We ran r2SCAN, with faces that a learned potential relaxed and DFT didn't on Ba2ZnS3 (Pnma) and found that its formation energy of a 5 nm nanoparticle from MLIP-relaxed slabs (no DFT relaxation) is -1.825 eV atom⁻¹.

We ran r2SCAN+rVV10, with faces that a learned potential relaxed and DFT didn't on K2PtSb2 (Cmcm) and found that its formation energy of a 5 nm nanoparticle from MLIP-relaxed slabs (no DFT relaxation) is -0.451 eV atom⁻¹.

When CsTi3Sb3 (C2/m) is calculated with r2SCAN+rVV10, with faces that a learned potential relaxed and DFT didn't, the formation energy of a 5 nm nanoparticle from MLIP-relaxed slabs (no DFT relaxation) is -0.463 eV atom⁻¹.

When KBa3Hf2NbO10 (Amm2) is calculated with r2SCAN, with faces that a learned potential relaxed and DFT didn't, the formation energy of a 5 nm nanoparticle from MLIP-relaxed slabs (no DFT relaxation) is -3.204 eV atom⁻¹.

We ran r2SCAN+rVV10, with faces that a learned potential relaxed and DFT didn't on Ba4Ti2O7(O2) (P4/nmm) and found that its formation energy of a 5 nm nanoparticle from MLIP-relaxed slabs (no DFT relaxation) is -3.046 eV atom⁻¹.

We ran r2SCAN+U, with faces that a learned potential relaxed and DFT didn't on Pb2Mn3O8 (C2/m) and found that its formation energy of a 5 nm nanoparticle from MLIP-relaxed slabs (no DFT relaxation) is -1.657 eV atom⁻¹.

When Ba3CrO5 (I4/mcm) (face: (0 0 1)) is calculated with r2SCAN, with faces that a learned potential relaxed and DFT didn't, the formation energy of a 5 nm nanoparticle from MLIP-relaxed slabs (no DFT relaxation) is -2.669 eV atom⁻¹.

We ran r2SCAN, with faces that a learned potential relaxed and DFT didn't on Ca5Sb3 (P63/mcm) (face: (0 0 1)) and found that its formation energy of a 5 nm nanoparticle from MLIP-relaxed slabs (no DFT relaxation) is -1.006 eV atom⁻¹.

When Pt4HgCdB2 (I-42m) (face: (0 0 1)) is calculated with PBEsol, with faces that a learned potential relaxed and DFT didn't, the formation energy of a 5 nm nanoparticle from MLIP-relaxed slabs (no DFT relaxation) is 0.025 eV atom⁻¹.

We ran r2SCAN+U, with faces that a learned potential relaxed and DFT didn't on orthorhombic CuGeO3 (Pmma) and found that its formation energy of a 5 nm nanoparticle from MLIP-relaxed slabs (no DFT relaxation) is -1.382 eV atom⁻¹.

When galena (PbS) is calculated with rev-vdW-DF2, with faces that a learned potential relaxed and DFT didn't, the formation energy of a 5 nm nanoparticle from MLIP-relaxed slabs (no DFT relaxation) is -0.512 eV atom⁻¹.

We ran r2SCAN, with faces that a learned potential relaxed and DFT didn't on CuAlP4 (P21/c) and found that its formation energy of a 5 nm nanoparticle from MLIP-relaxed slabs (no DFT relaxation) is -0.157 eV atom⁻¹.

When V2WRu (Fm-3m) (face: (1 0 0)) is calculated with PBEsol, with faces that a learned potential relaxed and DFT didn't, the formation energy of a 5 nm nanoparticle from MLIP-relaxed slabs (no DFT relaxation) is 0.183 eV atom⁻¹.

We ran r2SCAN, with faces that a learned potential relaxed and DFT didn't on Zr3SiC2 (P63/mmc) and found that its formation energy of a 5 nm nanoparticle from MLIP-relaxed slabs (no DFT relaxation) is -0.622 eV atom⁻¹.

We ran PBEsol, with faces that a learned potential relaxed and DFT didn't on Ta3Ir (Pm-3n) and found that its formation energy of a 5 nm nanoparticle from MLIP-relaxed slabs (no DFT relaxation) is -0.045 eV atom⁻¹.

We ran PBEsol, with faces that a learned potential relaxed and DFT didn't on In12Sn5Te12 (I-43m) and found that its formation energy of a 5 nm nanoparticle from MLIP-relaxed slabs (no DFT relaxation) is -0.048 eV atom⁻¹.

When Er2Au (Pnma) is calculated with r2SCAN, with faces that a learned potential relaxed and DFT didn't, the formation energy of a 5 nm nanoparticle from MLIP-relaxed slabs (no DFT relaxation) is -0.490 eV atom⁻¹.

When InGaBi2 (I-42d) (face: (0 0 1)) is calculated with r2SCAN+rVV10, with faces that a learned potential relaxed and DFT didn't, the formation energy of a 5 nm nanoparticle from MLIP-relaxed slabs (no DFT relaxation) is 0.113 eV atom⁻¹.

When Na2ZnSi2P4 (P-4m2) is calculated with r2SCAN+rVV10, with faces that a learned potential relaxed and DFT didn't, the formation energy of a 5 nm nanoparticle from MLIP-relaxed slabs (no DFT relaxation) is -0.258 eV atom⁻¹.

We ran r2SCAN, with faces that a learned potential relaxed and DFT didn't on Al2V4O13 (C2/m) and found that its formation energy of a 5 nm nanoparticle from MLIP-relaxed slabs (no DFT relaxation) is -2.641 eV atom⁻¹.

When α-PbO2 is calculated with r2SCAN, with faces that a learned potential relaxed and DFT didn't, the formation energy of a 5 nm nanoparticle from MLIP-relaxed slabs (no DFT relaxation) is -0.852 eV atom⁻¹.

We ran r2SCAN, with faces that a learned potential relaxed and DFT didn't on Sc3Al5O12 (Ia-3d) and found that its formation energy of a 5 nm nanoparticle from MLIP-relaxed slabs (no DFT relaxation) is -3.333 eV atom⁻¹.

When ScOF (P42/m) is calculated with r2SCAN+rVV10, with faces that a learned potential relaxed and DFT didn't, the formation energy of a 5 nm nanoparticle from MLIP-relaxed slabs (no DFT relaxation) is -3.968 eV atom⁻¹.

We ran r2SCAN, with faces that a learned potential relaxed and DFT didn't on Li3Pt(OH)S2 (Immm) and found that its formation energy of a 5 nm nanoparticle from MLIP-relaxed slabs (no DFT relaxation) is -1.164 eV atom⁻¹.